Calculated properties

compound; symmetry; theory; result
K24Mo11O45; P1; r2SCAN; bulk modulus 27 GPa
Al₂GeO₅; Cc; HSE06; formation energy from the elements -2.59 eV/atom
Na₂La₂Hg₃; I4/mmm; r2SCAN+rVV10; theoretical band gap 0.00 eV
Ag₁₆PbMg₇Ge₈Se₃₂(001) surface; P1; r2SCAN; surface energy per unit area 0.41 J/m2